Calculated properties

crystal  space group  case  experiment  theory  result
CrIr8  I4/mmm  Zn substituting for Ir (next to 1 Cr and 11 Ir), 1 in 24  -  vdW-DF2  electronic DOS in a window of about ±0.4 eV centered on the Fermi energy 0.925 states/eV per atom
ordered Ta2.5Nb0.5Rh  P-4m2  -  -  optB88-vdW  electronic DOS in a window of about ±0.4 eV centered on the Fermi energy 0.734 states/eV per atom
AsBa4  I4/m  neutral interstitial barium (Ba(i)), 25-atom simulation cell  -  SOGGA11  electronic DOS in a window of about ±0.4 eV centered on the Fermi energy 1.054 states/eV per atom
Pt2ScZn  P4/mmm  neutral zinc-on-platinum antisite defect (Zn(Pt)), 32-atom simulation cell  -  DFT-PBEsol  electronic DOS in a window of about ±0.4 eV centered on the Fermi energy 0.302 states/eV per atom
Ag4Se5Sn2  C2/m  -  -  DFT-PBEsol  electronic DOS in a window of about ±0.4 eV centered on the Fermi energy 0.446 states/eV per atom
NbTi  I4/mmm  neutral titanium-on-niobium antisite defect (Ti(Nb)) (site 2 of 2), 32-atom simulation cell  -  hybrid DFT (HSE06)  electronic DOS in a window of about ±0.4 eV centered on the Fermi energy 1.195 states/eV per atom
Al3CoRu2  P4/mmm  -  -  hybrid DFT (HSE06)  electronic DOS in a window of about ±0.4 eV centered on the Fermi energy 0.416 states/eV per atom
YAu2Al3  P6/mmm  -  -  DFT-PBEsol  electronic DOS in a window of about ±0.4 eV centered on the Fermi energy 0.276 states/eV per atom
UAsS  P4/nmm  -  ordered moment 1.14 μB (for U, neutron diffraction)  DFT-PBEsol  electronic DOS in a window of about ±0.4 eV centered on the Fermi energy 1.599 states/eV per atom; spin polarization ratio near the Fermi energy 69.03 %; max. atomic spin moment ms 1.870 Bohr magnetons
MnAl6  Cmcm  Bi substituting for Al (site 2 of 3), 1 in 24  -  HISS  electronic DOS in a window of about ±0.4 eV centered on the Fermi energy 0.211 states/eV per atom
CeRhIn5  P4/mmm  Au substituting for Rh, 1 in 4  -  DFT (LDA)  electronic DOS in a window of about ±0.4 eV centered on the Fermi energy 1.281 states/eV per atom; spin polarization ratio near the Fermi energy 32.40 %; net μ_spin per cell 2.377 Bohr magnetons; max. atomic spin moment ms 0.504 Bohr magnetons
Sc3SiTe2  C2/m  -  -  SG4  electronic DOS in a window of about ±0.4 eV centered on the Fermi energy 0.422 states/eV per atom